Computed values

Within GGA-PBE, gamma-Si3N4 (Fd-3m) (remark: doubtful: it includes the strain energy of another functional's geometry) is found to have a total energy with respect to the P31c structure of 144.4 meV per atom.